DFT results

[GGA-PBEsol] B2 PdAl(110) [No. 221], 6.5 Å thick: electron work function = 4.77 eV
[PET-OMat-S (machine-learned potential)] Mo₂NbTaSe₈, freestanding sheet: mixing energy relative to isostructural NbMoSe₄ and TaMoSe₄ sheets = -0.671 meV/atom
[GGA-PBE] argutite (GeO₂), (001) facet, 7.3 Å thick: IP = 7.05 eV
[GGA-PBEsol] NiPtGe(100) [No. 59], 4.2 Å thick: electron work function = 4.92 eV